Formula & Space group & System & Functional & Remark & Result \\
\hline
Fe3Ni12Ge (114) surface & P4/mmm & - & RPBE & on (114), O next to Fe, H to Fe and Ni & dissociative adsorption barrier of gas-phase H2O (RPBE) 0.73 eV; RPBE activation energy for H2O* dissociation 0.90 eV; RPBE energy of the H2O dissociation transition state relative to the gas-phase molecule and clean surface 0.735 eV \\
Ti4In2ON (10-10) surface & P-3m1 & - & RPBE & on (10−10), with the saddle 0.07 eV below the gas & dissociative adsorption barrier of gas-phase H2O (RPBE) 0.00 eV \\
Cu2HfSn (110) surface & Fm-3m & - & RPBE & on (110), with the saddle 0.13 eV below the gas & dissociative adsorption barrier of gas-phase H2O (RPBE) 0.00 eV \\
ZrPt2Cu (001) surface & Pmmn & - & RPBE & on (001), O next to Zr, H to Pt and Zr & dissociative adsorption barrier of gas-phase H2O (RPBE) 0.49 eV; RPBE activation energy for H2O* dissociation 0.72 eV; RPBE energy of the H2O dissociation transition state relative to the gas-phase molecule and clean surface 0.488 eV; RPBE dissociative adsorption energy of H2O (adjacent fragments) -0.31 eV \\
Nb3Ni (111) surface & Pm-3n & - & RPBE & on (111), with the saddle 0.29 eV below the gas & dissociative adsorption barrier of gas-phase H2O (RPBE) 0.00 eV \\
Fe5GeB2 & I4/mcm & (001) surface & RPBE & on (001), next to Fe & dissociative adsorption barrier of gas-phase H2O (RPBE) 0.76 eV; RPBE energy of the H2O dissociation transition state relative to the gas-phase molecule and clean surface 0.76 eV; RPBE dissociative adsorption energy of H2O (adjacent fragments) 0.09 eV \\
TiAl3-type TaGa3 (112) surface & - & - & RPBE & on (112), O next to Ta, H to Ga and Ta & dissociative adsorption barrier of gas-phase H2O (RPBE) 0.36 eV; RPBE activation energy for H2O* dissociation 0.73 eV; RPBE energy of the H2O dissociation transition state relative to the gas-phase molecule and clean surface 0.36 eV \\
Heusler Co2MnGa (110) surface & Fm-3m & - & RPBE & on (110), O next to Mn, H to Co and Mn & dissociative adsorption barrier of gas-phase H2O (RPBE) 0.37 eV; RPBE activation energy for H2O* dissociation 0.57 eV; RPBE energy of the H2O dissociation transition state relative to the gas-phase molecule and clean surface 0.373 eV \\